DFT results

1. BaMnP2S8 [P-3]: MACE-MPA-0 (machine-learned potential) volume 22 Å³ per atom
2. HgZn2STeSe [Cm]: PBEsol volume 25 Å³ per atom